Task: estimate the rev-vdW-DF2 result for gaseous MoCl5, the monomer of Mo2Cl10 (from the crystal with space group P-1, 1 formula unit per primitive cell).
Answer: total dipole moment 0.67 D and lowest harmonic wavenumber 50 cm-1

Q: What does PBE0-D3(BJ) give for gaseous HfCl3(OSiH3)?
A: The permanent dipole moment is 1.93 D, the HOMO energy, E_HOMO is -9.39 eV, the computed HOMO–LUMO gap is 7.87 eV, the zero-point energy (ZPE) is 85.8 kJ/mol, the standard entropy S° at 298 K is 433 J/(mol K) and the harmonic wavenumber of the most intense infrared absorption is 953 cm-1.

Q: What does ωB97M-V without VV10//ωB97X-D3(BJ) give for gaseous Ag(O2CH) (name: (formato)silver)?
A: The total dipole moment is 4.24 D.

Task: estimate the PBE0-D3(BJ) result for gaseous SeMe(NEtMe).
Answer: permanent dipole moment 1.74 D, HOMO energy, E_HOMO -6.16 eV, computed HOMO–LUMO gap 5.85 eV, zero-point energy (ZPE) 387.9 kJ/mol, standard entropy S° at 298 K 390 J/(mol K) and harmonic wavenumber of the most intense infrared absorption 2971 cm-1

Task: estimate the scalar-relativistic r2SCAN result for an isolated pair of neutral Mg and P atoms (lowest electronic state found, positive if the P end is positive).
Answer: electric dipole moment μ(r = 0.125 Å) 1.55 D, electric dipole moment μ(r = 0.15 Å) 1.27 D, electric dipole moment μ(r = 0.2 Å) 2.29 D, electric dipole moment μ(r = 0.25 Å) 2.37 D, electric dipole moment μ(r = 0.3 Å) 2.09 D and electric dipole moment μ(r = 0.35 Å) 0.37 D

Task: estimate the ωB97M-V without VV10//ωB97X-D3(BJ) result for gaseous GeF4(NCMe) (name: (acetonitrile)tetrafluorogermanium).
Answer: total dipole moment 8.52 D

Task: estimate the ωB97M-V without VV10//ωB97X-D3(BJ) result for gaseous MoF2(OH) (name: difluoro(hydroxo)molybdenum).
Answer: total dipole moment 2.02 D

Task: estimate the ωB97M-V without VV10//ωB97X-D3(BJ) result for gaseous SiMeF (name: fluoro(methyl)silicon).
Answer: total dipole moment 1.55 D

Task: estimate the PBE0-D3(BJ) result for gaseous ScCl3(NMe3).
Answer: permanent dipole moment 6.17 D, HOMO energy, E_HOMO -8.54 eV, computed HOMO–LUMO gap 7.13 eV, zero-point energy (ZPE) 333.8 kJ/mol, standard entropy S° at 298 K 452 J/(mol K) and harmonic wavenumber of the most intense infrared absorption 447 cm-1

Task: estimate the ωB97M-V without VV10//ωB97X-D3(BJ) result for gaseous MnOCl (name: chlorooxomanganese) (remark: spin-contaminated).
Answer: total dipole moment 0.22 D

Q: What does ωB97M-V without VV10//ωB97X-D3(BJ) give for gaseous Se(NH2) (name: amidoselenium)?
A: The total dipole moment is 1.98 D.

Task: estimate the ωB97M-V without VV10//ωB97X-D3(BJ) result for gaseous Al(OiPr)3 (name: triisopropoxoaluminium).
Answer: total dipole moment 0.01 D

Q: What does ωB97M-V without VV10//ωB97X-D3(BJ) give for gaseous SnMe3(NC4H8) (name: trimethyl(pyrrolidino)tin)?
A: The total dipole moment is 0.80 D.

Task: estimate the rev-vdW-DF2 result for gaseous Sc(C7H9O2)3 (C7H9O2 has SMILES CC(=O)C1=C([O-])CCC1) (from the crystal with space group P21/c, 4 formula units per primitive cell, hypothetical packing copied from the Al analogue).
Answer: total dipole moment 0.76 D and average length of the Sc–O bonds 2.107 Å

Task: estimate the ωB97X-D3(BJ) result for gaseous MoH(SiH3)(CO)5 (remark: a species has a lower, rearranged form).
Answer: permanent dipole moment 1.24 D

Task: estimate the PBE0-D3(BJ) result for gaseous TiCl3(hfac) (hfac: hexafluoroacetylacetonato).
Answer: permanent dipole moment 3.30 D, HOMO energy, E_HOMO -8.82 eV, computed HOMO–LUMO gap 4.82 eV, zero-point energy (ZPE) 189.3 kJ/mol, standard entropy S° at 298 K 581 J/(mol K) and harmonic wavenumber of the most intense infrared absorption 1248 cm-1